Relaxed structures from a DFT study of the reaction Zr-O-H* + LaCp3 → Zr-O-La(C5H5)2* + CpH (next cycle's ligand exchange; following O-H* + ZrCl4 → O-ZrCl3* + HCl and then O-ZrCl3* + H2O → O-ZrCl2(OH)* + HCl and then O-ZrCl2(OH)* + H2O → O-ZrCl(OH)2* + HCl and then O-ZrCl(OH)2* + H2O → O-Zr(OH)3* + HCl; the grafted Zr is bonded to one O and one OH of the surface) on α-cristobalite SiO2(101) with 4.9 single silanols per nm²

They can include metastable forms, forms that only their symmetry keeps from distorting, and reference structures, such as a clean host or a free molecule. Many lattices were held, and may come from another functional. Learned potentials proposed many of the starting structures, and made any amorphous part.

A slab (18 H, 67 O, 32 Si and 1 Zr atoms), relaxed in r2SCAN+rVV10 with the first 40 atoms held:
118
Lattice="12.8567 0 0 -2.0524 12.6918 0 0 0 27.5" pbc="T T F"
H 7.08 2.814 6
H 3.353 5.987 6
H -0.375 9.16 6
H 8.755 12.333 6
H 1.73 0.184 6.474
H 10.859 3.357 6.474
H 7.132 6.53 6.474
H 3.405 9.703 6.474
O 5.86 1.102 7.332
O 2.133 4.275 7.332
O 11.262 7.448 7.332
O 7.535 10.621 7.332
Si 6.589 2.542 7.355
Si 2.862 5.715 7.355
Si -0.866 8.888 7.355
Si 8.264 12.061 7.355
Si 2.254 0.294 7.843
O 9.266 0.518 7.774
Si 11.383 3.467 7.843
O 5.539 3.691 7.774
Si 7.656 6.64 7.843
O 1.812 6.864 7.774
Si 3.929 9.813 7.843
O 10.942 10.037 7.774
O 0 2.816 7.898
O 9.129 5.989 7.898
O 5.402 9.162 7.898
O 1.675 12.335 7.898
Si 5.232 0.017 8.345
O 2.383 1.84 8.29
Si 1.505 3.19 8.345
O 11.512 5.013 8.29
Si 10.634 6.363 8.345
O 7.785 8.186 8.29
Si 6.907 9.536 8.345
O 4.058 11.358 8.29
O 7.806 2.577 8.414
O 4.078 5.75 8.414
O 0.351 8.923 8.414
O 9.48 12.096 8.414
Si 9.109 1.721 8.849
Si 1.649 8.063 8.85
O 10.408 2.678 8.866
Si 5.377 4.893 8.854
O 6.68 5.848 8.865
O 2.952 9.021 8.868
Si 10.78 11.238 8.851
O -0.773 12.193 8.866
O 5.243 0.657 9.83
O 1.544 3.841 9.819
O 10.639 7.012 9.824
O 6.922 10.162 9.834
O 8.946 1.132 10.348
O 5.185 4.314 10.349
O 1.446 7.46 10.333
O 10.579 10.659 10.343
O 0.112 2.169 11.231
Si 4.585 0.427 11.282
Si 0.885 3.592 11.266
O 9.201 5.38 11.281
Si 9.997 6.791 11.287
O 5.472 8.527 11.309
Si 6.291 9.918 11.294
O 1.77 11.694 11.281
O -0.143 4.79 11.602
O 8.995 8.007 11.643
O 5.284 11.146 11.64
O 3.586 1.633 11.653
Si 9.463 1.383 11.864
Si 5.692 4.524 11.875
Si 1.954 7.66 11.857
Si -1.752 10.866 11.861
O -0.291 10.208 12.05
O 10.92 0.753 12.136
O 7.157 3.88 12.086
O 3.421 7.025 12.072
O 9.567 2.949 12.211
O 5.825 6.089 12.248
O 2.101 9.23 12.21
O -1.598 12.434 12.222
O 5.782 0.453 12.386
Si 12.477 1.116 12.367
O 2.04 3.615 12.396
Si 8.687 4.299 12.376
O 11.182 6.792 12.387
Si 4.949 7.437 12.403
O 7.453 9.965 12.413
Si 1.244 10.594 12.358
Si 5.078 12.334 12.702
O 8.399 0.618 12.83
Si 3.365 2.774 12.795
O 4.653 3.754 12.847
Si -0.368 5.915 12.751
O 0.912 6.904 12.837
Si 8.796 9.132 12.801
O 10.061 10.134 12.85
O -0.14 1.778 13.837
O 1.488 11.18 13.837
O 8.817 4.893 13.878
O 5.21 7.999 13.894
H 0.771 1.744 14.168
O 3.025 2.128 14.236
H 9.702 5.111 14.197
O -0.704 5.201 14.173
O 4.765 11.667 14.196
H -0.366 4.308 14.312
O 8.634 8.495 14.276
H 7.835 7.98 14.435
H 4.612 8.598 14.393
H 5.296 10.901 14.461
H 3.722 1.633 14.726
Zr 2.697 11.39 15.364
O 4.984 0.681 15.518
H 5.76 1.248 15.507
O 3.861 9.715 15.545
H 3.633 9.109 16.258
O 1.632 11.036 16.924
H 1.086 11.258 17.675

A slab (10 C, 27 H, 1 La, 67 O, 32 Si and 1 Zr atoms), relaxed in r2SCAN+rVV10 with the first 40 atoms held:
138
Lattice="12.8567 0 0 -2.0524 12.6918 0 0 0 27.5" pbc="T T F"
H 7.08 2.814 6
H 3.353 5.987 6
H -0.375 9.16 6
H 8.755 12.333 6
H 1.73 0.184 6.474
H 10.859 3.357 6.474
H 7.132 6.53 6.474
H 3.405 9.703 6.474
O 5.86 1.102 7.332
O 2.133 4.275 7.332
O 11.262 7.448 7.332
O 7.535 10.621 7.332
Si 6.589 2.542 7.355
Si 2.862 5.715 7.355
Si -0.866 8.888 7.355
Si 8.264 12.061 7.355
Si 2.254 0.294 7.843
O 9.266 0.518 7.774
Si 11.383 3.467 7.843
O 5.539 3.691 7.774
Si 7.656 6.64 7.843
O 1.812 6.864 7.774
Si 3.929 9.813 7.843
O 10.942 10.037 7.774
O 0 2.816 7.898
O 9.129 5.989 7.898
O 5.402 9.162 7.898
O 1.675 12.335 7.898
Si 5.232 0.017 8.345
O 2.383 1.84 8.29
Si 1.505 3.19 8.345
O 11.512 5.013 8.29
Si 10.634 6.363 8.345
O 7.785 8.186 8.29
Si 6.907 9.536 8.345
O 4.058 11.358 8.29
O 7.806 2.577 8.414
O 4.078 5.75 8.414
O 0.351 8.923 8.414
O 9.48 12.096 8.414
Si 5.377 4.894 8.841
Si 9.107 1.719 8.852
O 10.408 2.676 8.866
O 6.681 5.846 8.868
Si 1.652 8.063 8.854
O 2.953 9.021 8.865
Si 10.781 11.238 8.854
O -0.775 12.197 8.864
O 5.247 0.673 9.822
O 1.535 3.84 9.818
O 10.637 7.002 9.829
O 6.915 10.168 9.83
O 5.165 4.285 10.321
O 1.475 7.459 10.342
O 8.932 1.139 10.353
O 10.598 10.672 10.354
O 1.803 11.671 11.246
Si 4.601 0.407 11.274
O 0.076 2.202 11.26
Si 0.87 3.613 11.261
O 9.26 5.369 11.336
Si 10.023 6.798 11.309
O 5.511 8.526 11.333
Si 6.301 9.935 11.301
O 3.562 1.597 11.637
O -0.13 4.824 11.604
O 5.277 11.146 11.645
O 9.01 8.005 11.659
Si 5.724 4.499 11.821
Si 9.447 1.353 11.875
Si 2.002 7.662 11.862
Si -1.724 10.874 11.874
O 7.184 3.837 11.995
O 10.912 0.72 12.108
O 3.471 7.027 12.077
O -0.258 10.235 12.059
O 5.865 6.054 12.197
O 2.126 9.228 12.22
O -1.594 12.448 12.242
O 9.572 2.915 12.26
O 5.791 0.479 12.375
Si 12.459 1.111 12.368
O 2.054 3.622 12.368
Si 8.698 4.275 12.382
O 11.226 6.832 12.39
Si 5.009 7.413 12.409
O 7.486 9.997 12.395
Si 1.286 10.609 12.374
Si 3.385 2.787 12.712
Si 5.053 12.313 12.737
O 8.395 0.586 12.845
O 4.686 3.727 12.808
Si -0.334 5.945 12.762
O 0.973 6.889 12.846
Si 8.81 9.146 12.805
O 10.091 10.129 12.855
O 1.568 11.225 13.819
O -0.065 1.708 13.855
O 8.851 4.922 13.86
O 5.326 7.879 13.915
H -0.4 2.588 14.076
O 3.169 2.173 14.231
H 6.896 2.559 14.177
O -0.579 5.171 14.175
O 4.691 11.662 14.202
O 8.622 8.52 14.281
H 2.254 1.884 14.39
H 7.792 8.055 14.439
H 4.832 8.554 14.456
H 8.309 4.528 14.565
H 11.405 5.305 14.563
H 5.28 11 14.599
H 5.778 4.903 14.952
C 6.841 2.939 15.19
Zr 2.659 10.964 15.49
C 6.238 4.164 15.598
O 4.225 9.586 15.599
C 7.313 2.281 16.346
H 1.479 3.915 16.299
H 4.182 8.972 16.34
H 7.809 1.319 16.367
O 2.81 12.636 16.361
La 4.473 2.126 16.485
H 1.11 1.264 16.608
O 1.478 9.925 16.626
C 6.336 4.244 17.003
C 1.929 3.292 17.064
C 1.74 1.896 17.224
H 0.798 9.894 17.296
C 6.988 3.077 17.466
H 5.982 5.062 17.617
C 2.783 3.737 18.094
H 3.107 4.758 18.255
C 2.473 1.484 18.357
H 7.226 2.85 18.498
H 2.533 0.474 18.742
C 3.129 2.617 18.89
H 3.754 2.634 19.774

A slab (10 C, 27 H, 1 La, 67 O, 32 Si and 1 Zr atoms), relaxed in r2SCAN+rVV10 with the first 40 atoms held:
138
Lattice="12.8567 0 0 -2.0524 12.6918 0 0 0 27.5" pbc="T T F"
H 7.08 2.814 6
H 3.353 5.987 6
H -0.375 9.16 6
H 8.755 12.333 6
H 1.73 0.184 6.474
H 10.859 3.357 6.474
H 7.132 6.53 6.474
H 3.405 9.703 6.474
O 5.86 1.102 7.332
O 2.133 4.275 7.332
O 11.262 7.448 7.332
O 7.535 10.621 7.332
Si 6.589 2.542 7.355
Si 2.862 5.715 7.355
Si -0.866 8.888 7.355
Si 8.264 12.061 7.355
Si 2.254 0.294 7.843
O 9.266 0.518 7.774
Si 11.383 3.467 7.843
O 5.539 3.691 7.774
Si 7.656 6.64 7.843
O 1.812 6.864 7.774
Si 3.929 9.813 7.843
O 10.942 10.037 7.774
O 0 2.816 7.898
O 9.129 5.989 7.898
O 5.402 9.162 7.898
O 1.675 12.335 7.898
Si 5.232 0.017 8.345
O 2.383 1.84 8.29
Si 1.505 3.19 8.345
O 11.512 5.013 8.29
Si 10.634 6.363 8.345
O 7.785 8.186 8.29
Si 6.907 9.536 8.345
O 4.058 11.358 8.29
O 7.806 2.577 8.414
O 4.078 5.75 8.414
O 0.351 8.923 8.414
O 9.48 12.096 8.414
Si 5.376 4.893 8.841
Si 9.107 1.719 8.853
O 10.408 2.676 8.866
O 6.681 5.845 8.868
Si 1.652 8.063 8.854
O 2.952 9.022 8.865
Si 10.781 11.238 8.854
O -0.775 12.197 8.864
O 5.248 0.673 9.821
O 1.535 3.838 9.819
O 10.635 6.998 9.831
O 6.915 10.171 9.829
O 5.162 4.283 10.319
O 1.48 7.459 10.343
O 8.933 1.137 10.353
O 10.598 10.672 10.354
O 1.802 11.673 11.244
Si 4.603 0.408 11.273
O 0.077 2.202 11.263
Si 0.873 3.612 11.264
O 9.261 5.369 11.35
Si 10.024 6.797 11.313
O 5.514 8.523 11.325
Si 6.301 9.933 11.299
O 3.566 1.599 11.638
O -0.125 4.824 11.608
O 5.273 11.139 11.649
O 9.012 8.005 11.662
Si 5.725 4.497 11.817
Si 9.449 1.347 11.875
Si 2.007 7.663 11.864
Si -1.722 10.874 11.873
O 7.184 3.831 11.984
O 10.915 0.716 12.108
O 3.475 7.029 12.085
O -0.257 10.233 12.058
O 5.871 6.052 12.189
O 2.13 9.23 12.221
O -1.59 12.447 12.241
O 9.571 2.908 12.261
O 5.793 0.478 12.373
Si 12.461 1.11 12.37
O 2.057 3.619 12.373
Si 8.695 4.267 12.385
O 11.23 6.835 12.391
Si 5.017 7.412 12.405
O 7.485 9.997 12.394
Si 1.287 10.61 12.372
Si 3.39 2.787 12.716
Si 5.053 12.309 12.738
O 8.398 0.576 12.845
O 4.689 3.73 12.809
Si -0.331 5.947 12.764
O 0.977 6.892 12.848
Si 8.811 9.148 12.805
O 10.092 10.131 12.856
O 1.569 11.224 13.818
O -0.064 1.703 13.859
O 8.837 4.903 13.869
O 5.349 7.88 13.907
H 6.816 2.533 14.104
H -0.402 2.58 14.083
O 3.179 2.167 14.233
O -0.576 5.176 14.179
O 4.685 11.662 14.205
O 8.619 8.524 14.282
H 2.262 1.886 14.397
H 7.784 8.063 14.432
H 4.859 8.552 14.457
H 8.303 4.491 14.569
H 11.408 5.312 14.566
H 5.273 11.001 14.606
C 6.815 2.854 15.139
H 5.82 4.865 15.053
Zr 2.658 10.91 15.483
C 6.279 4.075 15.638
O 4.262 9.575 15.594
H 7.769 1.136 16.178
C 7.311 2.115 16.234
H 1.534 3.926 16.275
H 4.244 8.968 16.34
O 2.765 12.556 16.403
La 4.475 2.057 16.491
H 1.082 1.288 16.595
O 1.487 9.806 16.567
C 1.959 3.294 17.047
C 6.439 4.071 17.041
C 1.726 1.905 17.212
H 0.797 9.735 17.223
C 7.065 2.857 17.409
H 6.146 4.865 17.716
C 2.821 3.717 18.078
H 3.178 4.728 18.234
C 2.439 1.476 18.352
H 7.338 2.563 18.415
H 2.465 0.467 18.743
C 3.127 2.591 18.882
H 3.749 2.594 19.77

A slab (10 C, 27 H, 1 La, 67 O, 32 Si and 1 Zr atoms), relaxed in r2SCAN+rVV10 with the first 40 atoms held:
138
Lattice="12.8567 0 0 -2.0524 12.6918 0 0 0 27.5" pbc="T T F"
H 7.08 2.814 6
H 3.353 5.987 6
H -0.375 9.16 6
H 8.755 12.333 6
H 1.73 0.184 6.474
H 10.859 3.357 6.474
H 7.132 6.53 6.474
H 3.405 9.703 6.474
O 5.86 1.102 7.332
O 2.133 4.275 7.332
O 11.262 7.448 7.332
O 7.535 10.621 7.332
Si 6.589 2.542 7.355
Si 2.862 5.715 7.355
Si -0.866 8.888 7.355
Si 8.264 12.061 7.355
Si 2.254 0.294 7.843
O 9.266 0.518 7.774
Si 11.383 3.467 7.843
O 5.539 3.691 7.774
Si 7.656 6.64 7.843
O 1.812 6.864 7.774
Si 3.929 9.813 7.843
O 10.942 10.037 7.774
O 0 2.816 7.898
O 9.129 5.989 7.898
O 5.402 9.162 7.898
O 1.675 12.335 7.898
Si 5.232 0.017 8.345
O 2.383 1.84 8.29
Si 1.505 3.19 8.345
O 11.512 5.013 8.29
Si 10.634 6.363 8.345
O 7.785 8.186 8.29
Si 6.907 9.536 8.345
O 4.058 11.358 8.29
O 7.806 2.577 8.414
O 4.078 5.75 8.414
O 0.351 8.923 8.414
O 9.48 12.096 8.414
Si 5.377 4.893 8.842
Si 9.101 1.718 8.85
O 10.408 2.67 8.867
O 6.681 5.846 8.869
Si 1.652 8.067 8.859
O 2.956 9.02 8.865
Si 10.779 11.239 8.855
O -0.773 12.194 8.865
O 5.299 0.686 9.804
O 1.552 3.793 9.845
O 10.634 6.989 9.835
O 6.909 10.167 9.832
O 8.876 1.132 10.34
O 5.16 4.292 10.323
O 1.476 7.514 10.37
O 10.581 10.683 10.357
O 1.844 11.621 11.142
Si 4.622 0.37 11.222
O 0.057 2.175 11.287
Si 0.903 3.554 11.301
O 9.275 5.325 11.338
Si 10.029 6.759 11.315
O 5.547 8.48 11.324
Si 6.312 9.903 11.305
O 3.553 1.538 11.55
O -0.056 4.799 11.646
O 9.01 7.955 11.681
O 5.261 11.083 11.68
Si 5.708 4.476 11.829
Si 9.417 1.31 11.855
Si 1.994 7.696 11.898
Si -1.742 10.876 11.877
O 10.875 0.648 12.007
O 7.174 3.822 11.988
O -0.258 10.26 12.023
O 3.463 7.064 12.099
O 5.834 6.022 12.246
O 5.782 0.444 12.349
O 9.554 2.865 12.265
O 2.107 9.256 12.323
Si 1.276 10.654 12.329
O -1.632 12.438 12.293
Si 12.388 1.091 12.38
O 2.066 3.489 12.439
Si 8.694 4.235 12.382
O 11.239 6.789 12.386
Si 5.012 7.405 12.424
O 7.504 9.972 12.389
Si 3.423 2.663 12.702
Si 5.034 12.277 12.74
O 8.38 0.539 12.842
O 4.67 3.678 12.792
Si -0.312 5.927 12.782
Si 8.818 9.112 12.812
O 0.971 6.906 12.872
O 10.11 10.081 12.856
O 1.534 11.424 13.716
O 12.548 1.679 13.881
O 8.847 4.881 13.86
O 5.336 7.907 13.918
H 3.167 0.908 14.044
O 3.396 1.852 14.141
H 6.797 2.462 14.102
H 12.373 2.611 14.055
O -0.561 5.171 14.202
O 4.626 11.663 14.213
O 8.619 8.505 14.295
H 7.774 8.066 14.456
H 4.818 8.564 14.454
H 8.306 4.484 14.564
H 11.415 5.285 14.579
H 5.187 10.994 14.64
H 5.839 4.823 15.015
C 6.808 2.8 15.13
Zr 2.57 10.94 15.406
C 6.294 4.039 15.611
O 4.169 9.603 15.592
H 1.797 4.205 15.826
H 7.745 1.089 16.196
C 7.297 2.074 16.236
H 4.134 8.989 16.333
O 1.292 9.816 16.309
H 1.051 1.698 16.417
O 2.617 12.551 16.389
La 4.457 2.091 16.518
H 0.528 9.303 16.561
C 2.093 3.647 16.708
C 1.691 2.326 17.025
C 6.468 4.062 17.012
C 7.074 2.844 17.398
H 6.19 4.872 17.673
C 2.911 4.119 17.757
H 3.366 5.099 17.818
C 2.263 1.983 18.268
H 7.354 2.568 18.408
C 3.031 3.086 18.717
H 2.14 1.04 18.786
H 3.575 3.146 19.651

A slab (10 C, 27 H, 1 La, 67 O, 32 Si and 1 Zr atoms), relaxed in r2SCAN+rVV10 with the first 40 atoms held:
138
Lattice="12.8567 0 0 -2.0524 12.6918 0 0 0 27.5" pbc="T T F"
H 7.08 2.814 6
H 3.353 5.987 6
H -0.375 9.16 6
H 8.755 12.333 6
H 1.73 0.184 6.474
H 10.859 3.357 6.474
H 7.132 6.53 6.474
H 3.405 9.703 6.474
O 5.86 1.102 7.332
O 2.133 4.275 7.332
O 11.262 7.448 7.332
O 7.535 10.621 7.332
Si 6.589 2.542 7.355
Si 2.862 5.715 7.355
Si -0.866 8.888 7.355
Si 8.264 12.061 7.355
Si 2.254 0.294 7.843
O 9.266 0.518 7.774
Si 11.383 3.467 7.843
O 5.539 3.691 7.774
Si 7.656 6.64 7.843
O 1.812 6.864 7.774
Si 3.929 9.813 7.843
O 10.942 10.037 7.774
O 0 2.816 7.898
O 9.129 5.989 7.898
O 5.402 9.162 7.898
O 1.675 12.335 7.898
Si 5.232 0.017 8.345
O 2.383 1.84 8.29
Si 1.505 3.19 8.345
O 11.512 5.013 8.29
Si 10.634 6.363 8.345
O 7.785 8.186 8.29
Si 6.907 9.536 8.345
O 4.058 11.358 8.29
O 7.806 2.577 8.414
O 4.078 5.75 8.414
O 0.351 8.923 8.414
O 9.48 12.096 8.414
Si 9.108 1.721 8.846
Si 1.651 8.065 8.842
Si 10.779 11.236 8.849
O 10.409 2.676 8.866
Si 5.378 4.893 8.855
O 6.68 5.85 8.865
O 2.952 9.023 8.867
O -0.773 12.191 8.866
O 5.255 0.658 9.831
O 1.526 3.821 9.833
O 10.644 7.018 9.82
O 6.927 10.148 9.841
O 8.932 1.128 10.339
O 1.455 7.451 10.319
O 10.569 10.638 10.332
O 5.194 4.32 10.354
Si 4.591 0.43 11.281
O 0.129 2.169 11.304
Si 0.895 3.593 11.302
O 9.204 5.368 11.254
Si 10 6.777 11.278
O 5.474 8.535 11.347
Si 6.309 9.915 11.308
O 1.758 11.707 11.262
O -0.126 4.798 11.639
O 8.991 7.986 11.643
O 5.315 11.155 11.646
O 3.609 1.644 11.659
Si 9.479 1.376 11.844
Si 1.975 7.674 11.831
Si -1.744 10.845 11.843
Si 5.712 4.527 11.877
O -0.283 10.175 12.008
O 10.921 0.704 12.079
O 7.176 3.877 12.08
O 3.427 7.013 12.064
O 9.6 2.942 12.186
O 2.137 9.248 12.161
O -1.584 12.41 12.192
O 5.842 6.092 12.258
Si 1.243 10.588 12.321
O 5.778 0.426 12.4
Si 12.467 1.075 12.386
O 2.07 3.62 12.414
Si 8.713 4.284 12.358
O 11.178 6.767 12.379
Si 4.951 7.43 12.424
O 7.472 9.951 12.428
Si 5.101 12.347 12.7
O 8.406 0.645 12.826
Si 3.393 2.778 12.81
Si -0.344 5.941 12.769
O 0.914 6.963 12.818
Si 8.817 9.111 12.802
O 10.083 10.111 12.846
O 4.677 3.764 12.857
O 1.466 11.158 13.812
O -0.26 1.631 13.898
O 8.859 4.884 13.857
O 5.163 7.961 13.933
H 0.618 1.861 14.226
H 9.753 5.003 14.203
O -0.596 5.25 14.21
O 4.821 11.674 14.2
O 3.084 2.128 14.255
O 8.684 8.472 14.281
H 7.97 7.841 14.418
H 4.562 8.588 14.411
H 5.317 10.871 14.42
H 3.765 1.609 14.733
H 2.475 6.28 14.823
H -0.074 5.586 14.955
H 0.438 7.992 15.25
Zr 2.782 11.294 15.262
O 3.77 9.641 15.484
O 4.958 0.568 15.672
C 1.966 6.443 15.765
H 5.634 1.181 15.969
C 0.888 7.338 15.987
C 2.256 5.799 16.991
O 1.86 10.681 17.005
H 3.013 5.039 17.142
C 0.516 7.239 17.35
La 3.055 8.495 17.358
H 1.255 11.22 17.521
H -0.29 7.783 17.827
C 1.356 6.286 17.967
H 6.417 8.44 18.022
H 5.271 10.785 18.649
C 5.552 8.575 18.661
H 1.309 5.97 19.001
C 4.949 9.809 18.99
H 5.067 6.49 19.29
C 4.839 7.548 19.324
C 3.862 9.545 19.856
C 3.798 8.149 20.066
H 3.21 10.286 20.3
H 3.085 7.632 20.696

A slab (10 C, 27 H, 1 La, 67 O, 32 Si and 1 Zr atoms), relaxed in r2SCAN+rVV10 with the first 40 atoms held:
138
Lattice="12.8567 0 0 -2.0524 12.6918 0 0 0 27.5" pbc="T T F"
H 7.08 2.814 6
H 3.353 5.987 6
H -0.375 9.16 6
H 8.755 12.333 6
H 1.73 0.184 6.474
H 10.859 3.357 6.474
H 7.132 6.53 6.474
H 3.405 9.703 6.474
O 5.86 1.102 7.332
O 2.133 4.275 7.332
O 11.262 7.448 7.332
O 7.535 10.621 7.332
Si 6.589 2.542 7.355
Si 2.862 5.715 7.355
Si -0.866 8.888 7.355
Si 8.264 12.061 7.355
Si 2.254 0.294 7.843
O 9.266 0.518 7.774
Si 11.383 3.467 7.843
O 5.539 3.691 7.774
Si 7.656 6.64 7.843
O 1.812 6.864 7.774
Si 3.929 9.813 7.843
O 10.942 10.037 7.774
O 0 2.816 7.898
O 9.129 5.989 7.898
O 5.402 9.162 7.898
O 1.675 12.335 7.898
Si 5.232 0.017 8.345
O 2.383 1.84 8.29
Si 1.505 3.19 8.345
O 11.512 5.013 8.29
Si 10.634 6.363 8.345
O 7.785 8.186 8.29
Si 6.907 9.536 8.345
O 4.058 11.358 8.29
O 7.806 2.577 8.414
O 4.078 5.75 8.414
O 0.351 8.923 8.414
O 9.48 12.096 8.414
Si 9.108 1.72 8.845
Si 1.652 8.066 8.848
Si 10.777 11.238 8.847
O 10.409 2.675 8.869
Si 5.379 4.893 8.858
O 6.681 5.849 8.865
O 2.954 9.025 8.868
O -0.771 12.188 8.87
O 1.535 3.846 9.82
O 10.642 7.021 9.818
O 6.949 10.163 9.831
O 5.233 0.612 9.85
O 8.925 1.12 10.334
O 1.463 7.481 10.339
O 10.548 10.653 10.338
O 5.204 4.321 10.36
O 0.199 2.111 11.229
Si 4.62 0.408 11.328
Si 0.916 3.563 11.282
O 9.232 5.355 11.265
Si 10.025 6.764 11.285
O 5.527 8.507 11.302
Si 6.328 9.907 11.291
O 1.791 11.683 11.411
O 5.319 11.129 11.634
O 3.637 1.625 11.691
O -0.153 4.714 11.658
O 9.022 7.973 11.672
Si 9.496 1.354 11.832
Si -1.749 10.836 11.842
Si 5.726 4.521 11.886
Si 1.988 7.656 11.859
O 10.953 0.695 12.021
O -0.298 10.149 11.997
O 7.193 3.874 12.084
O 3.46 7.035 12.055
O 9.611 2.917 12.185
Si 12.491 1.077 12.343
O 5.86 6.084 12.271
O 2.104 9.216 12.278
O -1.574 12.386 12.25
O 5.841 0.429 12.406
O 2.087 3.612 12.389
Si 8.734 4.266 12.363
O 11.232 6.763 12.354
Si 4.987 7.437 12.408
O 7.494 9.959 12.408
Si 1.208 10.557 12.423
Si 5.141 12.308 12.711
O 8.461 0.594 12.826
Si 3.402 2.775 12.825
Si -0.328 5.879 12.766
O 0.958 6.864 12.816
Si 8.817 9.108 12.811
O 4.694 3.752 12.865
O 10.099 10.1 12.876
O -0.266 1.714 13.822
O 8.904 4.858 13.861
O 5.234 8.028 13.888
O 1.263 11.068 13.958
H 0.593 2.01 14.148
H 9.799 4.879 14.225
O -0.59 5.175 14.201
O 4.869 11.633 14.198
O 3.053 2.146 14.265
O 8.657 8.496 14.298
H 11.384 7.896 14.428
H 4.616 8.594 14.411
H 5.371 10.84 14.436
H 7.892 7.931 14.453
H 3.759 1.653 14.758
H -0.528 5.768 14.966
H 1.148 7.868 15.116
H 5.812 1.263 15.265
Zr 2.735 11.409 15.339
O 5.03 0.725 15.406
C -1.065 7.976 15.428
H 11.662 0.024 15.505
O 3.842 9.676 15.523
C 0.309 7.98 15.793
La -0.59 10.626 16.142
H 3.567 9.076 16.225
H 1.024 1.335 16.282
C 10.191 12.504 16.393
H 9.948 8.203 16.645
C 11.028 8.16 16.601
O 1.537 11.152 16.732
C 0.552 0.508 16.799
C 0.382 8.171 17.188
H 9.086 10.819 17.345
C 9.916 11.514 17.362
C -0.934 8.289 17.687
H 1.287 8.229 17.778
C -1.063 12.645 18.02
C 10.911 11.599 18.366
H 1.864 0.258 18.578
H -1.208 8.425 18.724
H 10.97 10.986 19.257
